BaI2LuP (space group P-6m2, #187), under an applied pressure of 6 GPa by r2SCAN meta-GGA -> calculated smallest direct gap 0.966 eV
CuAu-ordered GaAlN2 (space group P-4m2), -1% biaxial strain in the (110) plane by DFT (PBEsol) -> calculated smallest direct gap 2.723 eV
CaMg2PBi (space group P3m1), +2.4% biaxial strain in the (11-20) plane by GW (G0W0 from LDA) -> calculated smallest direct gap 0.706 eV
BGaP2 (space group P-4m2, #115), under an applied pressure of 5 GPa by HSE06 hybrid DFT -> calculated smallest direct gap 1.322 eV
ScInN2 (space group P4/mmm) by HSE06 hybrid DFT -> calculated smallest direct gap 1.761 eV
GeO2Sn (space group P4/nmm, #129) by HSE06@PBE -> calculated smallest direct gap 2.676 eV
HfSiO4 (space group F-43m) by DFT (PBE) -> calculated smallest direct gap 4.812 eV
BiSb3Se3Te3 (space group R3m, #160), -1.5% isotropic strain within the (001) plane by HSEsol -> calculated smallest direct gap 0.274 eV
cubic lead titanium oxide (space group Pm-3m, #221), starting symmetry: Pmmm by GW (G0W0 from PBE) -> calculated smallest direct gap 2.845 eV
AgSe2Y (space group P2_12_12_1, #19) by DFT-LDA -> calculated smallest direct gap 1.123 eV
BiO6Sr2Ta (space group Pmm2, #25), in the Ca2BiTaO6 lattice by PBE0 -> calculated smallest direct gap 3.777 eV
cotunnite-type barium hydride by PBE0@PBE -> calculated smallest direct gap 5.118 eV